## KBaF3 (space group No. 221)
DFT (r2SCAN) results
ρ: 3.04 g cm⁻³
energy of cohesion: 4.51 eV/atom

## BaMn$_{2}$O(PO$_{4}$)$_{2}$ (space group C2)
r2SCAN+U results
ρ: 4.03 g cm⁻³

## Y$_{3}$Mg$_{2}$CoSi$_{3}$ (space group Amm2)
DFT (r2SCAN) results
ρ: 4.27 g cm⁻³
energy of cohesion: 4.39 eV/atom
N(E$_{F}$): 0.34 per eV per atom

## Ba$_{2}$BiOsO$_{6}$ (space group R$\bar{3}$)
DFT (r2SCAN) results
ρ: 8.31 g cm⁻³
E$_{hull}$ (compound itself excluded from the hull): -10 meV atom⁻¹
energy of cohesion: 5.20 eV/atom

## TaRe2Te3 (space group Pm)
r2SCAN+rVV10 results
ρ: 9.46 g cm⁻³
energy of cohesion: 5.51 eV/atom

## LiMnNbO4 (space group Imma)
r2SCAN+U results
ρ: 4.50 g cm⁻³

## TiO2 (space group Pmmn), no spin
DFT (r2SCAN) results
ρ: 3.84 g cm⁻³
lab value: TiO2 (tetragonal): density = 4.25 g/cm³ (theoretical (fully dense))

## ScPtAl (space group Pnma)
DFT (r2SCAN) results
ρ: 8.46 g cm⁻³
E$_{hull}$ (compound itself excluded from the hull): -94 meV atom⁻¹
energy of cohesion: 5.67 eV/atom
N(E$_{F}$): 0.44 per eV per atom

## KZn2As2 (space group No. 139)
r2SCAN+rVV10 results
ρ: 4.69 g cm⁻³
E$_{hull}$ (compound itself excluded from the hull): 29 meV atom⁻¹
energy of cohesion: 2.50 eV/atom
N(E$_{F}$): 0.28 per eV per atom

## Na$_{2}$FeIO$_{6}$ (space group R3)
DFT (r2SCAN) results
ρ: 4.37 g cm⁻³
E$_{hull}$ (compound itself excluded from the hull): -26 meV atom⁻¹
energy of cohesion: 3.77 eV/atom

## Eu$_{2}$YbAs$_{2}$ (space group R$\bar{3}$)
DFT (r2SCAN) results
ρ: 7.44 g cm⁻³
E$_{hull}$ (compound itself excluded from the hull): 41 meV atom⁻¹
energy of cohesion: 3.79 eV/atom
N(E$_{F}$): 1.10 per eV per atom

## BaTcCl$_{6}$ (space group I$\bar{4}$)
r2SCAN+rVV10 results
ρ: 3.38 g cm⁻³
energy of cohesion: 3.90 eV/atom

## NaInS$_{2}$ (space group P2)
r2SCAN+rVV10 results
ρ: 4.09 g cm⁻³
E$_{hull}$ (compound itself excluded from the hull): 40 meV atom⁻¹
energy of cohesion: 3.56 eV/atom

## CoB$_{2}$O$_{4}$ (space group C2/c)
DFT (r2SCAN) results
ρ: 4.38 g cm⁻³
E$_{hull}$ (compound itself excluded from the hull): 49 meV atom⁻¹
energy of cohesion: 6.21 eV/atom

## MnSnF$_{6}$ (space group Fm$\bar{3}$m)
r2SCAN+U results
ρ: 3.54 g cm⁻³
lab value: MnSnF6 (LiSbF6 type, R-3): density = 3.98 g/cm³ (pycnometry)

## Na6Si2O6(O2) (space group P1)
DFT (r2SCAN) results
ρ: 2.74 g cm⁻³
E$_{hull}$ (compound itself excluded from the hull): 71 meV atom⁻¹
energy of cohesion: 4.58 eV/atom

## CaAuP (space group P6$_{3}$/mmc)
DFT (r2SCAN) results
ρ: 7.13 g cm⁻³
E$_{hull}$ (compound itself excluded from the hull): -86 meV atom⁻¹
energy of cohesion: 3.98 eV/atom
N(E$_{F}$): 0.053 per eV per atom

## Rb$_{2}$CrF$_{6}$ (space group P6$_{3}$mc)
r2SCAN+rVV10 results
ρ: 3.98 g cm⁻³
E$_{hull}$ (compound itself excluded from the hull): 7 meV atom⁻¹
energy of cohesion: 4.26 eV/atom

## Cs$_{2}$KYF$_{6}$ (space group Fm$\bar{3}$m)
DFT (r2SCAN) results
ρ: 4.01 g cm⁻³
E$_{hull}$ (compound itself excluded from the hull): -15 meV atom⁻¹
energy of cohesion: 4.76 eV/atom

## NiCl$_{3}$ (space group P$\bar{1}$)
r2SCAN+rVV10 results
ρ: 3.30 g cm⁻³
E$_{hull}$ (compound itself excluded from the hull): 68 meV atom⁻¹
energy of cohesion: 3.04 eV/atom

## RbNbBr6 (space group R-3)
r2SCAN+rVV10 results
ρ: 4.33 g cm⁻³
E$_{hull}$ (compound itself excluded from the hull): 12 meV atom⁻¹
energy of cohesion: 3.34 eV/atom

## ReCl$_{4}$ (space group P2$_{1}$2$_{1}$2)
r2SCAN+rVV10 results
ρ: 4.79 g cm⁻³
E$_{hull}$ (compound itself excluded from the hull): 62 meV atom⁻¹
energy of cohesion: 3.48 eV/atom

## VTcF$_{6}$ (space group Fm$\bar{3}$m)
r2SCAN+U results
ρ: 3.49 g cm⁻³
E$_{hull}$ (compound itself excluded from the hull): 15 meV atom⁻¹

## ZnBe$_{3}$Se$_{4}$ (space group P$\bar{4}$3m)
DFT (r2SCAN) results
ρ: 4.57 g cm⁻³
E$_{hull}$ (compound itself excluded from the hull): 25 meV atom⁻¹
energy of cohesion: 3.76 eV/atom

## TaO$_{2}$F (space group Pc)
r2SCAN+rVV10 results
ρ: 7.57 g cm⁻³
E$_{hull}$ (compound itself excluded from the hull): 102 meV atom⁻¹
energy of cohesion: 6.90 eV/atom

## C$_{2}$H$_{5}$SBr (space group P2$_{1}$)
r2SCAN+D4 results
ρ: 2.08 g cm⁻³
E$_{hull}$ (compound itself excluded from the hull): 69 meV atom⁻¹

## Ag3PSe4 (space group I-42m)
r2SCAN+rVV10 results
ρ: 5.64 g cm⁻³
E$_{hull}$ (compound itself excluded from the hull): 41 meV atom⁻¹
energy of cohesion: 3.09 eV/atom

## Mn$_{5}$F$_{14}$ (space group P$\bar{1}$)
r2SCAN+U results
ρ: 3.64 g cm⁻³
N(E$_{F}$): 0.16 per eV per atom

## Cs$_{2}$TlMoF$_{6}$ (space group Fm$\bar{3}$m)
DFT (r2SCAN) results
ρ: 5.44 g cm⁻³
E$_{hull}$ (compound itself excluded from the hull): -21 meV atom⁻¹
energy of cohesion: 4.13 eV/atom
lab value: density = 5.32 g/cm³ (elpasolite, powder)

## BaPa$_{2}$O$_{6}$ (space group P$\bar{3}$m1)
DFT (r2SCAN) results
ρ: 8.64 g cm⁻³
E$_{hull}$ (compound itself excluded from the hull): -24 meV atom⁻¹
energy of cohesion: 7.33 eV/atom

## Sm$_{4}$Mn$_{2}$FeB$_{6}$ (space group R$\bar{3}$m)
DFT (r2SCAN) results
ρ: 7.14 g cm⁻³
N(E$_{F}$): 0.51 per eV per atom

## Pb$_{2}$(BF$_{4}$)F$_{3}$ (space group P3)
DFT-PBE results
ρ: 4.58 g cm⁻³
E$_{hull}$ (compound itself excluded from the hull): -25 meV atom⁻¹
energy of cohesion: 4.60 eV/atom